{"compound": "wurtzite GaN", "space_group": "P6_3mc", "system": "Sr substituting for Ga (SrGa), charge 0, spin 1/2, about Cs symmetry, nucleus: Ga with 4 N at 1.93 to 1.95 Å, 4.61 Å from the atom with the most spin, mean of 2 alike", "method": "hybrid DFT (HSE06)", "remark": "rough, as it's sensitive to the k-mesh; the isotropic part lacks core polarization", "isotropic hf interaction constant a of ⁶⁹Ga [MHz]": -2.28, "dipolar hyperfine coupling T(⁶⁹Ga) (A∥ = A_iso + 2T) [MHz]": 3.10}